First-principles data

In3Al2P5 (11-20) surface in R3m, 6.1 Å thin film by GGA-PBEsol (remark: doubtful: it includes the strain energy of another functional's geometry) → surface energy σ 0.80 J m-2
rock-salt AgCl in Fm-3m, (001) surface, 16.9 Å film by PBE+D3 (remark: doubtful: it includes the strain energy of another functional's geometry) → surface energy σ 0.37 J m-2
ZrTiSi2 in Pmn21, (100) surface, 5.6 Å film by PET-OMAD-S (machine-learned potential) → surface energy σ 2.02 J m-2
Ti2CN (110) surface in P4/mmm, 8.6 Å thin film by GGA-PBE → surface energy σ 1.35 J m-2
Ti5NbN6 (100) surface in C2/m, 13.5 Å thin film by optB88-vdW (remark: doubtful: it includes the strain energy of another functional's geometry) → surface energy σ 2.95 J m-2
InCu3O2 (0001) surface in R-3m, 9.8 Å thin film by GGA-PBE → surface energy σ 0.10 J m-2
PtAl2 (100) surface in I4/mcm, 6.1 Å thin film by r²SCAN → surface energy σ 1.55 J m-2
rutile-type ZrO2 (100) surface, 9.8 Å thin film by r²SCAN (remark: doubtful: it includes the strain energy of another functional's geometry) → surface energy σ 1.31 J m-2 [measured: ZrO2 (monoclinic, P21/c): mean surface energy = 2.9 J/m² (surface enthalpy, hydrated surface, averaged over facets, calorimetry on nanoparticles)]
In2AlPAs2 in Cm, (010) surface, 6.2 Å film by DFT-LDA → surface energy σ 0.81 J m-2
TiSi (010) surface in Cmmm, 6.2 Å thin film by GGA-PBEsol → surface energy σ 1.35 J m-2
Ga2PAs (11-20) surface in R3m, 9.7 Å thin film by GGA-PBE (remark: doubtful: it includes the strain energy of another functional's geometry) → surface energy σ 0.65 J m-2
LaO (110) surface in Fm-3m, 7.2 Å thin film by MACE-MPA-0 (machine-learned potential) → surface energy σ 1.17 J m-2
CdZn2S3 (100) surface in I-4m2, 5.9 Å thin film by MACE-MPA-0 (machine-learned potential) → surface energy σ 0.43 J m-2
S-phase MgCuAl2 (001) surface, 7.0 Å thin film by PET-OMat-S (machine-learned potential) → surface energy σ 1.36 J m-2
Hf3WO8 (100) surface in Cmmm, 10.2 Å thin film by GGA-PBE → surface energy σ 1.12 J m-2
VSiC2 in R3m, (11-20) surface, 6.2 Å film by GGA-PBEsol → surface energy σ 2.31 J m-2